K$_{2}$LiBO$_{3}$ in P1, #1, point defect P$_{\mathrm{O}}$ (site 3 of 3), 1-in-18 replacement by BLYP (remark: doubtful: it includes the strain energy of another functional's geometry) => ΔE$_{sub}$ 5.45 eV
Sc$_{3}$Te$_{4}$ in P-1, #2, point defect P$_{\mathrm{Te}}$ (4-fold site), 1-in-20 replacement by DFT (PBEsol) => ΔE$_{sub}$ 0.40 eV